Simulation summary

copper lead tin selenide (Cu2PbSnSe5) [P3m1, #156]
functional: r2SCAN
electronic density of states near the Fermi level (within about 0.2 eV): 0.625 states/eV per atom

sodium copper selenide (NaCuSe) [P4/nmm, #129], under biaxial strain of +1.6% in the (110) plane
functional: PBE
relative change in the (110) interplanar spacing: -1.544 %

rutile NbO2
functional: PBEsol
electronic density of states near the Fermi level (within about 0.2 eV): 0.507 states/eV per atom
Hill shear modulus: 97.38 GPa
Young's modulus (Voigt–Reuss–Hill average): 259.1 GPa
C11: 337.9 GPa
C12: 256.1 GPa
C13: 187.9 GPa
experiment: NbO2 (tetragonal, I41/a): shear modulus 97.19 GPa (296 K, Hill average from single-crystal constants, ultrasonic pulse)

lead copper oxide (PbCuO2) [P4/nmm, #129]
functional: WC
electronic density of states near the Fermi level (within about 0.2 eV): 0.259 states/eV per atom